crystal, symmetry, system, functional, remark, result
Ti3Pb2O8, P-1, "substitutional gallium impurity at the lead site, site fraction 1/4", M06-SX, -, computed gap between the highest occupied and lowest unoccupied levels 1.952 eV; total magnetic moment per cell 1 μB; highest spin moment of any atom 0.814 μB
Hf2TiSnS8, C2/m, "sheet, 1 layer", rVV10, -, directionally averaged hole effective mass (harmonic mean) 0.357 m0
SrO3 (010) surface, Aea2, film 12.9 angstroms in thickness, LDA, -, computed bandgap energy 2.35 eV
ordered In0.125Ga0.875Sb, Pmm2, "substitutional silicon impurity at the gallium site (site 1 of 5), site fraction 1/14", HSE06, -, computed widest DOS gap near the Fermi level E_F 0.254 eV; computed gap between the highest occupied and lowest unoccupied levels 0.000 eV
Ni2DyP2, I4/mmm, -, PBEsol, -, volume per atom 13.6 Å^3/atom
Cs2NbSBr5, I4mm, "neutral Br-on-S antisite, 36-atom cell", SCAN0, doubtful, computed widest DOS gap near the Fermi level E_F 2.537 eV
Zn2MgSr (11-20) surface, R-3m, film 6.9 angstroms in thickness, PBEsol, -, surface energy σ 0.76 J m⁻²
Tl2AlF5, Cmcm, "Cd substituting for Tl, 1 in 8", r2SCAN+rVV10, -, total magnetic moment per cell 1 μB; highest spin moment of any atom 0.235 μB
HfTl2Se3, P2_1/m, "nanosheet, 2 monolayers", HSE06, -, EA 2.94 eV
Sc4BBrCl4, C2/m, "neutral scandium vacancy (next to 2 B, 2 Br and 2 Cl), vs. pure elements, 30 atoms/cell", r2SCAN, -, defect formation energy 2.87 eV
CuLi3Cl4, R3m, "substitutional oxygen impurity at the chlorine site (site 4 of 4), site fraction 1/16", r2SCAN, -, computed widest DOS gap near the Fermi level E_F 2.739 eV; computed gap between the highest occupied and lowest unoccupied levels 0.000 eV
TaK3SeTe3, R3m, -, HSE06, -, computed widest DOS gap near the Fermi level E_F 2.064 eV; computed gap between the highest occupied and lowest unoccupied levels 2.064 eV